Calculated properties

Task: estimate the HSE06-D3(BJ)//r²SCAN+rVV10 result for the etch step (*O)3Hf(OH) + HF(g) + H2O(g) → (*O)3HfF + H2O(g) + H2O(g) (HF replacing OH, with H2O as the proton's relay; Hf in place of the reacting Si atom) on low-cristobalite SiO2(101) carrying 4.9 single silanol (≡Si–OH) sites per nm² (in-plane cell area of 1.63 nm²) (remark: not checked against measurements; a lower adsorbed state, with the proton already passed, may exist).
Answer: total adsorption energy of the two co-adsorbed reactants (negative for exothermic adsorption) -1.59 eV

Q: What does ωB97X-D3(BJ) give for gaseous CF3CF=CH2⁺ (doublet, cation of: 2,3,3,3-tetrafluoropropene)?
A: The lowest Hirshfeld spin population on one C atom that bears no H is 0.01, the highest Hirshfeld spin population on one C atom that bears no H is 0.30, the lowest integrated spin density on a single F atom (Hirshfeld partitioning) is 0.01 and the highest Hirshfeld spin population among the fluorine atoms is 0.12.

Task: estimate the transition-state theory on optB88-vdW//r²SCAN+rVV10 (no better than guessing on published processes) result for the initial uptake of (benzene)(1,3-cyclohexadiene)ruthenium after the inhibitor acetic acid (100 Pa; a layer with a one-molecule gap in each cell wherever it stays) on clean Ru(0001) vs. amorphous SiO2 with 4.1 OH/nm² (precursor pressure of 10 Pa) (remark: r2SCAN+rVV10 missed its lab check on sticking probabilities; first steps on ideal surfaces, not a film's selectivity; one patch of a glass that a learned potential made; the limits are for a further step that takes 1 s or no time; the slab has a lower form; this approach missed its lab check on selectivity; uptake on Ru(0001) is rough; uptake on SiO2 is rough).
Answer: lower estimate of log10 of the relative uptake rate, Ru(0001) vs. SiO2, at T = 150 °C -15.0 and upper limit of log10 of the uptake rate on Ru(0001) over that on SiO2 at 150 °C -7.6

Task: estimate the r²SCAN+rVV10 result for isolated Zr atom on a suspended pristine 1T-PtSe2 monolayer (remark: not checked against measurements).
Answer: out-of-plane migration barrier through the layer, starting at the deepest site 3.62 eV

Task: estimate the optB88-vdW//rev-vdW-DF2 result for *SiHCl2 → *SiCl2 + *H over Ir(111) (remark: not checked against measurements).
Answer: ΔE of reaction with adsorbates at infinite separation -0.80 eV

Q: What does HSE06-D3(BJ)//r²SCAN+rVV10 give for the etch step H2O2(g) → H2O (near the surface, with no covalent bond to it) + O (on its neighbour Si and the site's own Si), with the surface's Si-Si (the named bond) parted (the first reaction of H2O2 near the Si-Si back bond of (*Si)2(*SiH)SiF) on Si(100)-(2×1) surface with every surface dimer terminated by one H per atom (cell area 1.18 nm²) (remark: r2SCAN+rVV10 missed its lab check on barriers; another bond may react more easily)?
A: The barrier height measured from the adsorbed state is 0.97 eV, the ETS relative to the separated reactants is 0.62 eV, the Ea,rev is 5.76 eV and the Ea,overall (largest rise from any state to a later one) is 0.97 eV.

Q: What does DD-r²SCAN give for an oxygen interstitial defect adjacent to a nitrogen atom occupying a carbon lattice site in 4H-silicon carbide (ground-state configuration in each charge state) (remark: not checked against measurements)?
A: The V_rel (q = -1, EF = VBM) is 7.2 Å³, the charge-state -1 relaxation volume, Fermi level pinned to the conduction band edge is 6.8 Å³, the slope of defect formation energy vs. (001) biaxial tensile strain, charge state -1, Fermi level at VBM is -176 meV/%, the strain sensitivity of the defect formation energy under [100] uniaxial tensile stress, signed minimum over orientations (q = -1, Fermi level at VBM) is -73 meV/% and the formation energy change per unit tensile strain under [100] uniaxial stress, highest value over orientations, q = -1, EF at the valence band maximum is -69 meV/%.

Q: What does r²SCAN molecular dynamics give for one impact of a neutral 15 eV Ar atom on rearranged form of amorphous Si3N4 with NH2 and NH (incident along the normal, aimed at a point 0.1 Å from the highest Si atom, on a line that passes 0.60 Å from H 0.7 Å above the top and 0.66 Å from N at the top, slab at 0 K, depths below the host's highest atom, negative above it) (remark: the total energy wasn't well conserved; one trajectory, not a mean; a learned potential made the glass)?
A: The E_kin,slab(t = 1.3 fs) is 0.00 eV, the E_kin,slab(t = 8.8 fs) is 0.00 eV, the E_kin,slab(t = 16.3 fs) is 0.05 eV, the E_kin,slab(t = 24.8 fs) is 1.33 eV, the E_kin,slab(t = 29 fs) is 2.74 eV and the E_kin,slab(t = 36.1 fs) is 7.06 eV.

Task: estimate the r2SCAN result for H_i defect in amorphous In-Ga-Zn oxide, cation ratio In:Ga:Zn = 2:1:3 (simulation cell of 162 atoms, sample ID 5, Fermi level at the conduction band bottom, energies vs. ½H2) (remark: a learned potential made the glass; the activation energy is too high, to judge by measurements).
Answer: ΔEf(min) + ΔEm(long-range) for charge state +1 -0.04 eV

Task: estimate the r²SCAN+rVV10//rev-vdW-DF2 result for atomic Br adsorbed on Si-terminated C54-TiSi2(111) precovered with 8.8 Br per nm² (1.36 nm² cell) (remark: the same calculation in rev-vdW-DF2 missed its lab check on clean surfaces; the surface itself rearranges; the layer has a lower arrangement that the search missed; the search may have missed a lower arrangement of the layer; may include a further rebuilding of the surface; the layer is metastable).
Answer: adsorbate binding energy (negative = attractive) -2.65 eV and shift in adsorption energy vs. the clean surface (positive if weaker) 0.25 eV

Task: estimate the B2GP-PLYP-D3(BJ)//ωB97X-D3(BJ) result for the gas-phase dissociation Ni(PMe3) → Ni + PMe3 (remark: not checked against measurements; the double hybrid and the other functionals disagree; a ground state's spin is unsure).
Answer: bond dissociation energy (BDE) at 0 K 2.35 eV

Q: What does PBE0-D3(BJ) give for gaseous SeH(hmds) (hmds: bis(trimethylsilyl)amido)?
A: The Se-H bond distance, center to ligand is 1.476 Å, the Se-N bond distance, center to ligand is 1.861 Å, the IAO charge on the central Se is 0.17 e and the Q_Bader of the central Se is 0.44 e.